Simulation summary

r2SCAN molecular dynamics predicts that the recoil ejection of Ni from the surface of bare NiSi(010), in the setting Pnma, whose b is the shortest axis (single MD trajectory, 7.637 eV outward normal recoil of Ni (3 Ni-Ni, 4 Ni-Si surface bonds, depth 0.03 Å below the top atom), cell area 1.13 nm², 0 K) has a m(Ni) within the atomic spheres at t = 109.9 fs of 1.59 Bohr magnetons, a m(Ni) within the atomic spheres at t = 141.7 fs of 1.59 Bohr magnetons and a m(Ni) within the atomic spheres at t = 185.42 fs of 1.58 Bohr magnetons.